monoclinic Na3Cu2AuC6 (space group C2/m, no. 12)
functional: optB88-vdW
remark: doubtful
hole effective mass (harmonic mean over directions): 1.189 m0

monoclinic HfH2SeS (space group C2/m, no. 12)
functional: vdW-DF-cx
hole effective mass (harmonic mean over directions): 0.274 m0
highest Gamma-point phonon wavenumber of the calculated cell: 4161 cm-1

tetragonal GaAl2As2Sb (space group I-4m2, no. 119)
functional: TASK
hole effective mass (harmonic mean over directions): 0.232 m0

tetragonal NaBaAgHfSe4 (space group I-4, no. 82)
functional: r²SCAN
hole effective mass (harmonic mean over directions): 0.707 m0

tetragonal Cs2PbCl5Br (space group I4mm, no. 107)
functional: PBEsol+D3
remark: doubtful
hole effective mass (harmonic mean over directions): 1.208 m0

trigonal K2AgRhH6 (space group P-3m1, no. 164)
functional: PBEsol
remark: doubtful
hole effective mass (harmonic mean over directions): 1.124 m0

Cu2InAlO4 (space group P2/m)
functional: PBEsol
hole effective mass (harmonic mean over directions): 1.126 m0
Voigt–Reuss–Hill shear modulus: 55.25 GPa
Young's modulus (Voigt–Reuss–Hill average): 148.2 GPa
Poisson's ratio (Hill): 0.341
polycrystalline longitudinal sound velocity: 6.231 km s⁻¹

rhombohedral CsLaSe2 (space group R-3m, no. 166)
functional: r²SCAN
hole effective mass (harmonic mean over directions): 0.687 m0

tetragonal Ca2Au2SeTeF2 (space group P4mm, no. 99)
functional: PBEsol
remark: doubtful: the gap is so narrow that the bands may be inverted
hole effective mass (harmonic mean over directions): 0.817 m0

ZrSeS4 (space group P2/m)
functional: r²SCAN
hole effective mass (harmonic mean over directions): 0.223 m0

monoclinic Mg2ZrS3O (space group Cm, no. 8)
functional: PBEsol
hole effective mass (harmonic mean over directions): 0.630 m0
Voigt–Reuss–Hill shear modulus: 20.35 GPa
Young's modulus (Voigt–Reuss–Hill average): 48.33 GPa
highest Gamma-point phonon wavenumber of the calculated cell: 527.7 cm-1
Poisson's ratio (Hill): 0.188
polycrystalline longitudinal sound velocity: 4.286 km s⁻¹

rhombohedral Y3MoO6 (space group R-3, no. 148)
functional: GAM
remark: doubtful
hole effective mass (harmonic mean over directions): 5.871 m0

trigonal LiIrS2 (space group P-3m1, no. 164)
functional: r²SCAN
hole effective mass (harmonic mean over directions): 0.761 m0

TiSi3C4 (space group Amm2)
functional: PBEsol
remark: doubtful
hole effective mass (harmonic mean over directions): 1.313 m0

trigonal GaAlSeS (space group P3m1, no. 156)
functional: r2SCAN+rVV10
hole effective mass (harmonic mean over directions): 0.503 m0

ZnCd3P8 (space group P1)
functional: LDA
hole effective mass (harmonic mean over directions): 0.554 m0

monoclinic MgHgZn2TeSe3 (space group Cm, no. 8)
functional: HSE06
hole effective mass (harmonic mean over directions): 0.301 m0
Voigt–Reuss–Hill shear modulus: 20.78 GPa
Young's modulus (Voigt–Reuss–Hill average): 54.94 GPa
highest Gamma-point phonon wavenumber of the calculated cell: 293.7 cm-1
formation energy referenced to the I-42m phases of MgHgZn2Se4 and MgHgZn2Te4: 10.26 meV per atom
Poisson's ratio (Hill): 0.322

trigonal PbAg2Se2 (space group P-3m1, no. 164)
functional: PBEsol
remark: doubtful: the gap is so narrow that the bands may be inverted
hole effective mass (harmonic mean over directions): 0.686 m0

monoclinic MgCd2HgS2Se2 (space group Pm, no. 6)
functional: PBEsol
remark: doubtful
hole effective mass (harmonic mean over directions): 0.229 m0

rhombohedral Al4SiGe3O14 (space group R-3m, no. 166)
functional: r²SCAN
hole effective mass (harmonic mean over directions): 1.105 m0

tetragonal Na2Mg2PAs (space group P4mm, no. 99)
functional: LDA
hole effective mass (harmonic mean over directions): 0.302 m0

MgPbHg2S4 (space group Cm)
functional: r²SCAN
hole effective mass (harmonic mean over directions): 0.857 m0

rhombohedral BaSr2Mn2O8 (space group R3m, no. 160)
functional: PBEsol
remark: doubtful
hole effective mass (harmonic mean over directions): 2.366 m0

tetragonal Rb5AgO2Te (space group P4/mmm, no. 123)
functional: r²SCAN
remark: doubtful
hole effective mass (harmonic mean over directions): 2.131 m0